Within r2SCAN meta-GGA, C₂NbTa (space group P4/mmm, #123) (remark: metallic, and in good metals electrons carry most of the heat) is found to have an electronic thermal conductivity from the Wiedemann–Franz law at 300 K of 34 W/(m·K), a B/G ratio of 1.46, a compressional wave velocity of 7.52 km/s, a transverse sound velocity of 4.50 km/s, an average sound velocity of 4.98 km/s, a TD of 663 K and a minimal lattice thermal conductivity (k_min) of 1.8 W/(m·K).
Within r2SCAN meta-GGA, Ge₂MgSrZn₂ (space group P-3m1, #164) is found to have a modulus of the magnesium nuclear quadrupole coupling e²Qq/h of 0.408 MHz, a highest pure quadrupole resonance frequency of magnesium of 0.122 MHz, a Vzz at the Zn nucleus of 8.93 ×10²¹ V/m², an EFG asymmetry parameter η at the Zn site of 0.00, a modulus of the zinc nuclear quadrupole coupling e²Qq/h of 26.3 MHz and a highest pure quadrupole resonance frequency of zinc of 7.90 MHz.
Within r2SCAN meta-GGA, Pd5AuZn4 (space group P4/mmm) is found to have a Re εr at 633 nm wavelength of -8.1 and an ε2 at 633 nm of 13.
CsNpO₆W (space group Imma, #74) was studied in r2SCAN+U, where its modulus of the Np atomic spin moment with SO coupling equals 1.68 Bohr magnetons.
Within r2SCAN+U, CrO₄Sn (space group P2₁/c, #14) is found to have a first-neighbor distance r(Cr–O) of 1.90 Å and a first-neighbor distance r(Sn–O) of 2.02 Å.
Ca₈IrPt₂ (space group Cm, #8) was studied in r2SCAN meta-GGA, where its 5d-projected electron count per Ir site in the occupied bands equals 8.9, its barycentre of the filled part of the Ir 5d band referenced to the Fermi energy equals -1.92 eV, its 5d-projected electron count per Pt site in the occupied bands equals 9.5 and its barycentre of the filled part of the Pt 5d band referenced to the Fermi energy equals -2.98 eV.
C2H3AgN3O4Re (space group P-1) was studied in r2SCAN+rVV10, where its electron effective mass equals 23.00 m_e.
Within r2SCAN meta-GGA, YMgRh4Ga2 (space group P4/mmm) is found to have a 4p-projected electron count per Ga site in the occupied bands of 2.2 and a barycentre of the filled part of the Ga 4p band referenced to the Fermi energy of -3.37 eV.
Ca₉CdO₁₀ (space group C2/m, #12) was studied in r2SCAN with spin–orbit coupling, where its Eg (r2SCAN+SOC) equals 4.18 eV.
Rb2YbNb2O7 (space group I4/mmm) was studied in r2SCAN meta-GGA, where its fraction of daylight transmitted by a 10-nm-thick film equals 93 %, its spectral extent of optical hyperbolicity equals 0.44 eV and its interband ε2 averaged over 800–2500 nm equals 0.84.
Co₃Ir₄Ni₂ (space group C2/m, #12) was studied in r2SCAN meta-GGA, where its cell volume per atom equals 12.6 Å³ per atom.
Within r2SCAN meta-GGA, Cu₃Pd₂Sr (space group P6/mmm, #191) is found to have a DOS at EF of 0.30 per eV per atom.
Within r2SCAN+rVV10, C₁₃H₁₁CoNO₆ (space group P-1, #2) is found to have an in-plane electron effective mass of 18 m_e, an electron effective mass for density of states calculations of 11 m_e, a conduction-band effective DOS at 300 K of 9e+20 per cm³, a splitting between the lowest CB and the next like-spin CB of 0.01 eV, an opposite-spin CB edge relative to the overall CB minimum of 0.27 eV and a hole DOS mass mdh of 11 m_e.
Ba4GeP4 (space group P42/nmc) was studied in r2SCAN+rVV10, where its mean net atomic charge of Ba from Bader analysis equals 1.34 e, its mean net atomic charge of Ge from Bader analysis equals 0.50 e and its mean net atomic charge of P from Bader analysis equals -1.46 e.
Cu₆La₂P₅ (space group I4/mmm, #139) was studied in r2SCAN meta-GGA, where its CIELAB lightness equals 69, its a* value equals 0.00, its colour coordinate b* equals -1 and its CIELAB chroma C* equals 1.
Within r2SCAN+rVV10, C₄H₆CdO₆ (space group P-1, #2) is found to have an average atomic basin volume of cadmium from Bader analysis of 14.7 Å^3, an average atomic basin volume of hydrogen from Bader analysis of 3.1 Å^3, an average atomic basin volume of carbon from Bader analysis of 7.5 Å^3 and an average atomic basin volume of oxygen from Bader analysis of 16.6 Å^3.